DFT results

crystal, space group, case, theory, remark, substitution energy [eV]
orthorhombic intermetallic Pd8InGa2, #71, "Au_Pd (next to 2 Ga, 2 In and 7 Pd), 1 in 24", PBEsol, -, 0.07
2H-AgAlO2, -, "W_Ag, 1 in 8", HSE06, doubtful: it includes the strain energy of another functional's geometry, 3.29
hexagonal intermetallic Ti2Sn, #194, "Nb_Ti (14-fold site), 1 in 24", r2SCAN, -, 0.16
monoclinic In6N2P3Sb, #6, "S_P (site 2 of 3), 1 in 6", PET-OMat-S (machine-learned potential), -, -0.74
tetragonal yttrium silicide (YSi3), #139, "Mo_Y (12-fold site), 1 in 8", PBEsol, -, 3.10
tetragonal intermetallic Ti2MoPd, #123, "Mn_Mo, 1 in 8", HSE06, -, 1.28
Bi2Fe4O9, Pbam, "P substituting for O (site 1 of 4), 1 in 18", r2SCAN, "not the ground state; doubtful: the run may have ended in a false, metastable or unconverged electronic or spin state", 4.60
orthorhombic strontium calcium tungsten nitride (Sr2CaWN4), #31, "Nb_W, 1 in 4", r2SCAN+D3(BJ), -, 1.11
monoclinic In3Ga4PAs6, #8, "Zn_Ga (site 3 of 4), 1 in 12", PET-MAD-S 1.6 (machine-learned potential), -, 0.51
tetragonal ordered TiPtCuIn0.5Al0.5, #115, "Hf_Ti (14-fold site), 1 in 8", BEEF-vdW, -, -0.29
monoclinic scandium aluminum oxide (Sc3AlO6), #12, "Zr_Sc (5-fold site), 1 in 12", HSE06, -, 1.94
monoclinic ordered ZnSnP1.5Sb0.5, #5, "Bi_Sb, 1 in 4", PET-MAD-S 1.6 (machine-learned potential), -, 0.45
rhombohedral intermetallic TiCo2Al2, #160, "Au_Co (next to 6 Al and 6 Co), 1 in 14", PBEsol, -, -0.11
In4Al3As7, Imm2, "S substituting for As (next to 3 Al and 1 In), 1 in 14", HSE06, -, 0.54
tetragonal intermetallic Y3Zn, #123, "Cu_Zn, 1 in 8", r2SCAN+SOC, doubtful: it includes the strain energy of another functional's geometry, 0.42
orthorhombic cobalt nickel germanide (CoNiGe4), #69, "Sn_Ge, 1 in 16", PBEsol, -, 0.37
orthorhombic nickel silicide (NiSi), #59, "Sb_Si, 1 in 16", GAM, doubtful: it relaxed to a cell whose proportions differ from the given one's by over 8%, 3.92
rhombohedral hafnium tantalum niobium carbide (HfTaNb2C4), #160, "O_C (next to 3 Hf and 3 Nb), 1 in 16", PBEsol, -, -3.18
tetragonal intermetallic CaZn11, #141, "Hg_Zn (site 3 of 3), 1 in 22", MACE-MPA-0 (machine-learned potential), -, 0.42
tetragonal intermetallic AuCu2Zn, #123, "Ga_Zn, 1 in 8", r2SCAN+SOC, -, 0.11
cubic intermetallic TiV2Ir, #216, "Nb_V (next to 4 Ti and 4 V), 1 in 16", BEEF-vdW, doubtful: it includes the strain energy of another functional's geometry, 0.20
Sc8Si3Te4Se, R-3m, "Mo substituting for Sc (next to 3 Si and 3 Te), 1 in 16", PET-OMat-S (machine-learned potential), -, 2.60
NaCd4As3, R-3m, "Mg substituting for Cd (3-fold site), 1 in 16", PET-OMAD-S (machine-learned potential), -, -0.91
Y2AuZn3Ga4, C222, "Ge substituting for Ga (site 1 of 3), 1 in 12", PET-OMAD-S (machine-learned potential), -, 0.28